## OH-terminated amorphous SiO2 (4.1 OH nm⁻²), intact adsorbed SiI4, surface coverage 0.69 nm⁻²
r²SCAN on r²SCAN+rVV10 geometries results
remark: one small patch, and a learned potential made the glass; the surface is metastable, as it has a lower form
shift of the vacuum level by the adsorbate (relative to the adsorbate-free surface): -0.06 eV

## CHCHCH adsorbed on the Al-terminated Ni2Al3(10-11) surface
optB88-vdW//rev-vdW-DF2 results
remark: the same calculation in rev-vdW-DF2 missed its lab check
formation energy (against CH4(g) and H2(g)): 2.23 eV

## amorphous In-Ga-Zn-O (In:Ga:Zn = 3:1:1), In atom (neighbours O at 2.09, 2.12, 2.17, 2.24 and 2.25 Å; nearest metal Ga at 2.97 Å; 6.62 Å from the defect) at an O vacancy holding one H (charge 0; as H on metal; the missing O was bonded to 2 In and 2 Zn; nearest metals Zn at 1.9 Å, In at 2.3 Å, In at 2.3 Å, Zn at 2.5 Å and Zn at 3.1 Å)
DFT-r2SCAN results
remark: not checked against measurements; a learned potential made the glass; it may ionize in a larger cell; this method's Ga and In couplings were 30 to 70% too small in two measured radicals; the isotropic part lacks core polarization; this form is never the stable one in HSE06
isotropic ¹¹⁵In hyperfine coupling: 115 MHz
principal ¹¹⁵In hyperfine value (smallest in size): 114 MHz
principal ¹¹⁵In hyperfine value (middle in size): 114 MHz
principal ¹¹⁵In hyperfine value (largest in size): 117 MHz

## AsH3 adsorbate on bixbyite In2O3(111) bearing 3.4 bridging F per nm² from fluorination, coverage 0.56 per nm², reacted: split into AsH2 (on O) and H (on O), 1 As-H bond opened
rev-vdW-DF2//r²SCAN+rVV10 results
remark: not checked against measurements; electrons probably enter the slab's conduction band, so it's sensitive to the cell and method; other products may be lower
reactive adsorption energy from the gas (negative if exothermic): -1.04 eV

## rutile (titanium dioxide), F-vacancy pair (F_{O}–V_{Ti}), defect charge of -3
DFT-r2SCAN results
Bader charge of O (one atom 3.2 Å from the defect's centre): -1.02 e
Bader charge of Ti (mean over 3 atoms 3.3 Å from the defect's centre): 2.30 e
Bader charge of O (mean over 2 atoms 3.6 Å from the defect's centre): -1.18 e
Bader charge of Ti (one atom 3.7 Å from the defect's centre): 2.31 e
Bader charge of O (one atom 3.7 Å from the defect's centre): -1.18 e
Bader charge of Ti (one atom 3.9 Å from the defect's centre): 2.30 e

## WSi2 (space group I4/mmm), S migration by the interstitial mechanism, in the fastest direction, within the (001) plane, under 1 bar of S2, as if the solution stayed dilute and no compound formed
r²SCAN+rVV10 + harmonic transition-state theory on rescaled r²SCAN geometries and vibrations results
remark: not checked against measurements
log10 of the permeability in atoms/(m s) (100 °C): -84.6
log10 of the permeability in atoms/(m s) (400 °C): -39.2
log10 of the permeability in atoms/(m s) (800 °C): -18.1

## alpha-alumina, Mg-Y pair (Mg_{Al}–Y_{Al}), charge -1, atom: Mg with 6 O at 1.92 to 2.11 Å, part of the defect
PBEsol ΔSCF on r²SCAN geometries results
remark: such values missed their lab check, which had only other elements; the frozen core may make Mg's shifts 10 to 20% too large
core-level Mg 2p binding-energy shift (relative to Mg on Al's site at charge -1): 0.02 eV

## amorphous Ga2O3, O atom (bonded to 3 Ga; 3.26 Å from the defect) at an O vacancy (charge 0; the missing O was bonded to 3 Ga; nearest metals Ga at 1.4 Å, Ga at 1.7 Å, Ga at 2.3 Å, Ga at 3.0 Å and Ga at 3.6 Å)
HSE06 on r²SCAN geometries results
remark: such values missed their lab check; a learned potential made the glass
quadrupole coupling C_Q of ¹⁷O: 6.36 MHz

## pristine Ir(111), N atom (in NH; bonded to H, and to 3 Ir of the surface) of the adsorbed product of the step NH2* → NH* + H* (earlier: NH2 is adsorbed alone), surface coverage 0.98 nm⁻²
RPBE ΔSCF on r²SCAN+rVV10 geometries results
remark: the product may have lower forms
core-level N 1s binding energy (from the Fermi level, calibrated to one measured line): 398.24 eV

## a 6-layer stack of WS2 in AbA BcB CaC BcB AbA BcB stacking, sites lettered from the bottom, anions in capitals
rev-vdW-DF2 with spin-orbit coupling results
remark: not checked against measurements
share of the valence band maximum on layer 6 from the bottom: 1 %
conduction band minimum relative to the vacuum above (at 0.53 of the way from Γ to K): -4.411 eV
share of the conduction band minimum on layer 1 from the bottom: 5 %
share of the conduction band minimum on layer 2 from the bottom: 10 %
share of the conduction band minimum on layer 3 from the bottom: 13 %
share of the conduction band minimum on layer 4 from the bottom: 26 %

## amorphous In-Ga-Zn oxide (In:Ga:Zn = 1:4:1), Ga atom (bonded to 4 O; 3.58 Å from the defect) at an O vacancy holding one H (charge +1; as H on metal; the missing O was bonded to 3 Ga; nearest metals Ga at 1.7 Å, Ga at 1.9 Å, Ga at 2.4 Å, Ga at 3.6 Å and Ga at 3.8 Å)
HSE06 on r²SCAN geometries results
remark: such values missed their lab check; a learned potential made the glass
quadrupole coupling C_Q of ⁷¹Ga: -24.0 MHz

## dimolybdenum nitride (space group I4_1/amd), unsupported (101) film with a thickness of 1.12 nm, made, 18-atomic-layer slab, Mo-terminated on both sides, unrelaxed spacing of 0.94 Å to the subsurface Mo/N layer, T = 300 K, transport along [1-1-1]
PBEsol on rescaled r²SCAN geometries results
remark: not checked against measurements
ballistic conductance per width: 6.04 G₀/nm
ballistic conductance per cross-sectional area: 0.419 ×10¹⁵ S/m²
ratio to the bulk's ballistic conductance per area: 0.454
ratio to the bulk's conductivity (at the same constant relaxation time): 0.213

## isolated Cr adatom at a close-packed step edge of Cu(100)
RPBE results
remark: the same calculation in r2SCAN+rVV10 missed its lab check on barriers
hopping barrier on the upper terrace: 0.370 eV
hopping barrier along the step's foot: 0.233 eV
barrier for descending the step by a hop, from its upper edge: 0.643 eV
Ehrlich-Schwoebel barrier by a hop (descent saddle less terrace saddle): 0.327 eV
barrier for descending the step by exchange, from its upper edge: 0.505 eV
Ehrlich-Schwoebel barrier by exchange (descent saddle less terrace saddle): 0.190 eV

## SiH3Cl adsorbed on silicon-terminated CoSi2(111) with a precoverage of 4.0 cyclopentadienyl per nm², in-plane cell area 1.49 nm²
optB88-vdW//rev-vdW-DF2 results
remark: the same calculation in rev-vdW-DF2 missed its lab check on clean surfaces; the layer has a lower arrangement that the search missed; the clean surface's cell may differ in width
change in adsorption energy from the clean surface (positive if weaker): -0.14 eV

## a free-standing (001) film of 2 cation layers cut from polar orthorhombic (Pca21) ZrO2, polar axis c, with 2 H2O taken up on each face per 27 Å² cell
PBEsol on r²SCAN+rVV10 geometries results
remark: the same calculation in r2SCAN+rVV10 missed its lab check; includes the effect of the field from its faces' net charge; it may have no barrier to the lower form; rough, as the bare film leaves this phase; only metastable
energy change from the bare film (per H2O taken up, negative if favorable): -1.179 eV

## monoclinic P21/c phase of Hf0.5Zr0.5O2 with 3.12% uncompensated vacancies on the O sublattice, epitaxially strained to the (001) plane of the polar phase at -2% biaxial strain, in its own lowest-energy orientation, single Hf16Zr16O62 SQS
DFT (LDA) results
remark: not checked against measurements
energy relative to the polar Pca21 film: -24.3 meV per formula unit

## reaction Hf(CH3O)(MeCp)(CH3)* → Hf(CH3O)(MeCp)* + CH3* on Hf/N-terminated HfN(100)
optB88-vdW//rev-vdW-DF2 results
remark: the same calculation in rev-vdW-DF2 missed its lab check; the saddle has no imaginary mode on a rigid slab
activation barrier from the adsorbed reactant: 0.64 eV

## wurtzite aluminum nitride (space group P6_3mc), N-N pair (N_{i}–N_{i}), defect charge 0, C1 point symmetry
PBEsol at r²SCAN's lattice results
bond length N-N (the shortest at the defect): 1.258 Å

## bare NiAl(110), ordered monolayer of the sulfonic acid C12H26O3S (R-SO3H → RSO3* + ½ H2, R = dodecyl), 3.46 molecules per nm², 2 per cell
optB88-vdW on rev-vdW-DF2 geometries results
remark: not checked against measurements; noisy by about 0.05 eV
work function of the uncoated surface: 4.90 eV

## AlGaSb2 (space group P-4m2), Mn-for-Al substitution (Mn_{Al}), ordered alloy
DFT-HSE06 results
remark: this method missed its lab check
highest stable charge: 0.00 e
lowest stable charge: -1 e

## amorphous In-Ga-Zn-O (In:Ga:Zn = 3:1:2), O atom (bonded to 1 In and 3 Zn; 3.94 Å from the defect) at an O vacancy holding two H (charge +2; as one H on metal and a hydroxyl; the missing O was bonded to 4 In; nearest metals In at 2.1 Å, In at 2.3 Å, In at 2.3 Å, In at 2.6 Å and Ga at 3.5 Å)
DFT-r2SCAN results
remark: such values missed their lab check; a learned potential made the glass
quadrupole coupling C_Q of ¹⁷O: 1.02 MHz
field-gradient asymmetry η: 0.74

## Ge(100)-(2×1):H with H–Ge–Ge–H dimers, Cl atom (bonded to Ge of the surface; one of 2 alike) of reacted Cl2 (split into 2 × Cl (on Ge)), surface coverage 0.78 nm⁻²
r²SCAN ΔSCF on r²SCAN+rVV10 geometries results
remark: not checked against measurements; other products may be lower
core-level Cl 2p3/2 binding-energy shift (relative to Cl bonded to Cl in gaseous Cl2): -4.73 eV
initial-state part of the Cl 2p3/2 shift (relative to Cl bonded to Cl in gaseous Cl2): -2.05 eV
final-state (screening) part of the Cl 2p3/2 shift (relative to Cl bonded to Cl in gaseous Cl2): -2.68 eV

## niobium disilicide (space group P6_222), unsupported (10-10) film with a thickness of 1.62 nm, made, 23 atomic planes, both surfaces truncated at the Si plane 0.66 Å above the next Si plane
RPBE on rescaled r²SCAN geometries results
remark: this method missed its lab check on elements' work functions
work function: 4.29 eV

## pristine Ta(110), C atom (bonded to O and 2 C, and to Ta of the surface; one of 2 alike) of intact adsorbed hexafluoroacetylacetone (enol), surface coverage 0.81 nm⁻²
r²SCAN+rVV10 results
bond length C-O: 1.47 Å
shortest bond length C-C: 1.50 Å
longest bond length C-C: 1.51 Å
bond length C-Ta (to the surface): 2.20 Å
height above the adsorbate-free surface's top heavy atom: 2.0 Å

## amorphous In-Ga-Zn oxide (In:Ga:Zn = 5:1:3), In atom (bonded to 6 O at 2.10 to 2.40 Å), defect-free, quenched sample 5
DFT-r2SCAN results
remark: such values missed their lab check, which had only other elements; a learned potential made the glass
quadrupole coupling C_Q of ¹¹⁵In: -86 MHz
field-gradient asymmetry η: 0.71

## the reaction MoOCl4* → MoCl4* + O* on Mo(321) precovered with 5.4 Si per nm², 1.11 nm² cell
r²SCAN+rVV10//rev-vdW-DF2 results
remark: the same calculation in rev-vdW-DF2 missed its lab check on clean surfaces' barriers; the barrier may be too high, as the path starts above the reactants' lowest state; the clean surface's value is doubtful; further bonds break past the saddle
energy of the transition state less that on the clean surface, both relative to the gas: 3.01 eV

## Ni(CH2CHCH2)Cp adsorbed on Ni-terminated δ-Ni2Si(100) (axes b < a < c) precovered with 4.8 I per nm², in-plane cell area 1.05 nm²
optB88-vdW//rev-vdW-DF2 results
remark: the same calculation in rev-vdW-DF2 missed its lab check on clean surfaces; it binds differently on the clean surface
change in adsorption energy from the clean surface (positive if weaker): 2.05 eV

## ferroelectric Pca2_1 Hf0.5Zr0.5O2(001) film sandwiched between Ta-terminated TaN(111) electrodes under short-circuit conditions, 8 cation planes thick, ordered alloy, rock-salt TaN strained to fit the film, abrupt single-domain model, polarization counted from cubic fluorite, with 1/2 O removed and 1/2 N added for each outermost cation at its top interface, polarized toward the top interface
TASK on r²SCAN+rVV10 geometries results
remark: not checked against measurements; an electrode reconstructed; a band edge is near the Fermi level in r2SCAN+rVV10, so carriers may spill into the film; electrons in the film probably pin an interface's barrier; an electrode reconstructed in the reference capacitor
shift of the top interface's electron barrier from the stoichiometric interface's: -2.04 eV

## free-standing (011) slab of polar orthorhombic (Pca21) Hf0.5Zr0.5O2 with 8 cation layers, -1.5% in-plane biaxial strain, no adsorbates, polar axis along [001], Hf and Zr on alternating planes
r²SCAN on r²SCAN+rVV10 geometries results
remark: not checked against measurements
energy of the equally strained crystal that it was cut from relative to the bulk monoclinic (P21/c) phase without strain: 78.8 meV per cation

## polar orthorhombic (Pca21) HfO2 with La on 6.25% of the cation sites and V on 6.25% of the cation sites, stress-free, one quasi-random Hf28La2V2O64 cell, single domain, axis 1 the long one and 3 along the polarization as counted from fluorite
DFT-PBEsol results
remark: not checked against measurements; uncertain, as one strain is very soft
piezoelectric constant d31: -4.7 pm/V
piezoelectric constant d32: -1.7 pm/V
piezoelectric constant d15: 4.9 pm/V
piezoelectric constant d24: 12.5 pm/V

## reaction C6H6* → cyclo[CCHCHCHCHCH]* + H* on Si-terminated Mo5Si3(110)
harmonic transition-state theory on RPBE//rev-vdW-DF2 results
remark: the reactant is unbound in this method, so this means little
log10 of the forward rate constant in s⁻¹ (200 °C): 10.0
log10 of the forward rate constant in s⁻¹ (300 °C): 10.8
log10 of the forward rate constant in s⁻¹ (400 °C): 11.4

## cubic Y2O3 (space group Ia-3), Co on Y's site, on the Y site with 6 O neighbours at a mean 2.28 Å, net spin 4 μB at charge 0 and 3 μB at charge -1
DD-r²SCAN results
mass-weighted displacement ΔQ between the charge states (0/-1): 1.97 amu^½ Å
largest displacement of an atom between the charge states (0/-1): 0.25 Å